First-principles data

Crystal & Space group & Method & Density-of-states mass of the electrons [mₑ] & Density-of-states mass of the holes [mₑ] & Electrons' least distance to the next band, among the states near their edge [eV] & Electron mass in the lightest direction [mₑ] & Electron mass in the heaviest direction [mₑ] & Distance from the electrons' edge to the other spin's [eV] \\
\hline
Li₂CdSnS₄ & Pmn2₁ & r2SCAN+rVV10 & 0.29 & 2.17 & 0.51 & 0.24 & 0.35 & 0.00 \\
SrB₂S₄ & P2₁/c & DFT (r2SCAN) & 1.87 & 2.43 & 0.00 & 1.36 & 2.27 & 0.00 \\